Calculated properties

DFT (r2SCAN) predicts that hexagonal WNiP2 in P63/mmc, #194 has an elastic shear modulus of 122 GPa, a tensile modulus of 305 GPa, a ν of 0.25, a density of 9.42 g/cm³, a B of 205 GPa and an A_U of 0.17.